Calculated properties

Calculations on YbCo(OH)2Cl2 in Pm, No. 6 with r2SCAN+U+rVV10 yield a ⟨q_Bader⟩(Yb) of 1.78 e, a ⟨q_Bader⟩(Co) of 1.20 e, a ⟨q_Bader⟩(O) of -1.31 e, a ⟨q_Bader⟩(H) of 0.59 e and a ⟨q_Bader⟩(Cl) of -0.76 e. With r2SCAN, we obtain for Ba2Pt6ZnSn in C2/m, No. 12 a ⟨q_Bader⟩(Ba) of 1.38 e, a ⟨q_Bader⟩(Pt) of -0.66 e, a ⟨q_Bader⟩(Zn) of 0.45 e and a ⟨q_Bader⟩(Sn) of 0.76 e. With r2SCAN+rVV10, we obtain for YAlTe2 in Pm, No. 6 a ⟨q_Bader⟩(Y) of 1.71 e, a ⟨q_Bader⟩(Al) of 0.86 e and a ⟨q_Bader⟩(Te) of -1.28 e. Calculations on Ba5Au5Zn2 in C2/m with r2SCAN yield a ⟨q_Bader⟩(Ba) of 1.24 e, a ⟨q_Bader⟩(Au) of -1.20 e and a ⟨q_Bader⟩(Zn) of -0.09 e. With r2SCAN, we obtain for Ta2MnPd8 in C2/m a ⟨q_Bader⟩(Ta) of 1.56 e, a ⟨q_Bader⟩(Mn) of 0.93 e and a ⟨q_Bader⟩(Pd) of -0.51 e. With r2SCAN+rVV10, we obtain for Rb2AuI in R-3m, No. 166 a ⟨q_Bader⟩(Rb) of 0.80 e, a ⟨q_Bader⟩(Au) of -0.80 e and a ⟨q_Bader⟩(I) of -0.81 e. With r2SCAN, we obtain for chalcopyrite CaGeN2 a ⟨q_Bader⟩(Ca) of 1.50 e, a ⟨q_Bader⟩(Ge) of 2.00 e and a ⟨q_Bader⟩(N) of -1.75 e. With r2SCAN, we obtain for Pd8Al2Se in P4/mmm a ⟨q_Bader⟩(Pd) of -0.41 e, a ⟨q_Bader⟩(Al) of 1.75 e and a ⟨q_Bader⟩(Se) of -0.19 e. With r2SCAN, we obtain for Cs2LiCuF6 in P-3m1, No. 164 a ⟨q_Bader⟩(Cs) of 0.94 e, a ⟨q_Bader⟩(Li) of 0.91 e, a ⟨q_Bader⟩(Cu) of 1.70 e and a ⟨q_Bader⟩(F) of -0.75 e. Calculations on RhTe5 in Cmmm, No. 65 with r2SCAN+rVV10 yield a ⟨q_Bader⟩(Rh) of -0.13 e and a ⟨q_Bader⟩(Te) of 0.03 e. Calculations on C11H12Cl2N6O in P-1, No. 2 with r2SCAN+rVV10 yield a ⟨q_Bader⟩(C) of 0.47 e, a ⟨q_Bader⟩(H) of 0.27 e, a ⟨q_Bader⟩(O) of -1.28 e, a ⟨q_Bader⟩(N) of -1.12 e and a ⟨q_Bader⟩(Cl) of -0.22 e. Calculations on C19H13ClO2 in P21 with r2SCAN+rVV10 yield a ⟨q_Bader⟩(C) of 0.08 e, a ⟨q_Bader⟩(H) of 0.08 e, a ⟨q_Bader⟩(O) of -1.07 e and a ⟨q_Bader⟩(Cl) of -0.27 e. Calculations on C4H7LiO2 in P2_1/c, No. 14 with r2SCAN+rVV10 yield a ⟨q_Bader⟩(Li) of 0.90 e, a ⟨q_Bader⟩(H) of 0.01 e, a ⟨q_Bader⟩(C) of 0.43 e and a ⟨q_Bader⟩(O) of -1.36 e. Calculations on Y2Ni3AuSi4 in P-4m2, No. 115 with r2SCAN yield a ⟨q_Bader⟩(Y) of 1.73 e, a ⟨q_Bader⟩(Ni) of -0.79 e, a ⟨q_Bader⟩(Au) of -1.32 e and a ⟨q_Bader⟩(Si) of 0.06 e. Calculations on K2ReO4 in C2/m with r2SCAN yield a ⟨q_Bader⟩(K) of 0.87 e, a ⟨q_Bader⟩(Re) of 2.57 e and a ⟨q_Bader⟩(O) of -1.08 e. With r2SCAN, we obtain for Gd3Co2Ge3 in Cmcm, No. 63 a ⟨q_Bader⟩(Gd) of 1.44 e, a ⟨q_Bader⟩(Co) of -0.44 e and a ⟨q_Bader⟩(Ge) of -1.15 e. Calculations on C8H21Cl2NOPdS2 in P-1, No. 2 with r2SCAN+rVV10 yield a ⟨q_Bader⟩(N) of -1.05 e, a ⟨q_Bader⟩(H) of 0.13 e, a ⟨q_Bader⟩(Pd) of 0.52 e, a ⟨q_Bader⟩(C) of 0.01 e, a ⟨q_Bader⟩(O) of -1.23 e and a ⟨q_Bader⟩(S) of 0.09 e. With r2SCAN+rVV10, we obtain for AuZrF6 in P-1, No. 2 a ⟨q_Bader⟩(Au) of 1.31 e, a ⟨q_Bader⟩(Zr) of 2.88 e and a ⟨q_Bader⟩(F) of -0.70 e. With r2SCAN+rVV10, we obtain for Cd4SeS3 in R3m, No. 160 a ⟨q_Bader⟩(Cd) of 0.90 e, a ⟨q_Bader⟩(Se) of -0.81 e and a ⟨q_Bader⟩(S) of -0.93 e. Calculations on Eu3RuO7 in Cmcm with r2SCAN yield a ⟨q_Bader⟩(Eu) of 2.08 e, a ⟨q_Bader⟩(Ru) of 2.13 e and a ⟨q_Bader⟩(O) of -1.20 e. Calculations on LaPdAgSn2 in P4/nmm, No. 129 with r2SCAN yield a ⟨q_Bader⟩(La) of 1.57 e, a ⟨q_Bader⟩(Pd) of -1.04 e, a ⟨q_Bader⟩(Ag) of -0.46 e and a ⟨q_Bader⟩(Sn) of -0.04 e. Calculations on Li2In(HPO4)(PO4) in P2_1, No. 4 with r2SCAN yield a ⟨q_Bader⟩(Li) of 0.91 e, a ⟨q_Bader⟩(In) of 2.13 e, a ⟨q_Bader⟩(H) of 0.69 e, a ⟨q_Bader⟩(P) of 3.89 e and a ⟨q_Bader⟩(O) of -1.55 e. With r2SCAN, we obtain for TmZn2 in Imma, No. 74 a ⟨q_Bader⟩(Tm) of 1.54 e and a ⟨q_Bader⟩(Zn) of -0.77 e. Calculations on SrYMg2Au4 in R-3m with r2SCAN yield a ⟨q_Bader⟩(Sr) of 1.41 e, a ⟨q_Bader⟩(Y) of 1.78 e, a ⟨q_Bader⟩(Mg) of 1.53 e and a ⟨q_Bader⟩(Au) of -1.56 e. Calculations on FeCu5 in Amm2, No. 38 with r2SCAN yield a ⟨q_Bader⟩(Fe) of 0.34 e and a ⟨q_Bader⟩(Cu) of -0.07 e. Calculations on Ba2RhSn6 in P-3m1, No. 164 with r2SCAN yield a ⟨q_Bader⟩(Ba) of 1.20 e, a ⟨q_Bader⟩(Rh) of -0.89 e and a ⟨q_Bader⟩(Sn) of -0.25 e. With r2SCAN, we obtain for BiPoO4 in Cc, No. 9 a ⟨q_Bader⟩(Bi) of 2.04 e, a ⟨q_Bader⟩(Po) of 2.70 e and a ⟨q_Bader⟩(O) of -1.18 e. With r2SCAN, we obtain for Ca3MnTa3N8 in R-3m, No. 166 a ⟨q_Bader⟩(Ca) of 1.43 e, a ⟨q_Bader⟩(Mn) of 1.59 e, a ⟨q_Bader⟩(Ta) of 2.53 e and a ⟨q_Bader⟩(N) of -1.68 e. Calculations on Y8GaP3Se4 in R-3m, No. 166 with r2SCAN yield a ⟨q_Bader⟩(Y) of 1.77 e, a ⟨q_Bader⟩(Ga) of -2.11 e, a ⟨q_Bader⟩(P) of -2.01 e and a ⟨q_Bader⟩(Se) of -1.50 e. Calculations on Ce6ZnSi2S14 in P3, No. 143 with r2SCAN yield a ⟨q_Bader⟩(Ce) of 1.92 e, a ⟨q_Bader⟩(Zn) of 0.97 e, a ⟨q_Bader⟩(Si) of 2.71 e and a ⟨q_Bader⟩(S) of -1.28 e. Calculations on LaPd3In2 in Pnma, No. 62 with r2SCAN yield a ⟨q_Bader⟩(La) of 1.53 e, a ⟨q_Bader⟩(Pd) of -0.74 e and a ⟨q_Bader⟩(In) of 0.35 e. Calculations on La3ZrAs4 in Cmmm, No. 65 with r2SCAN+rVV10 yield a ⟨q_Bader⟩(La) of 1.60 e, a ⟨q_Bader⟩(Zr) of 1.78 e and a ⟨q_Bader⟩(As) of -1.65 e.